First-principles data

compound & symmetry & functional & compression modulus [GPa] \\
\hline
CdAg2SiSe2Te2 & C2, No. 5 & r²SCAN & 46 \\
ordered In0.25Ga0.75Sb0.25As0.75 & Pm, No. 6 & MACE-MPA-0+D3(BJ) (machine-learned potential) & 60 \\
Tl2MgSe4 & R-3m, No. 166 & LDA & 42 \\
Ni2PdW & I-4m2, No. 119 & MACE-MPA-0 (machine-learned potential) & 240 \\